Q: What does DFT (PBE) give for Ni₂CoFe in Pmma?
A: The net magnetic moment μ is 1.36 μ_B/atom.

Task: estimate the RPBE result for LaNiCoGe2 in I-4m2.
Answer: net magnetic moment μ 0.28 μ_B/atom

Task: estimate the DFT (r2SCAN) result for ZnPdFe₂ in P4/mmm (remark: not the ground state).
Answer: net magnetic moment μ 0.00 μ_B/atom

Task: estimate the TPSS result for B20 MnSi (ε_biax = +1% in the (001) plane).
Answer: net magnetic moment μ 0.50 μ_B/atom
In experiments on unstrained MnSi (B20, P213), the saturation moment per atom is 0.2 μB (spontaneous moment per Mn; helimagnetic in zero field).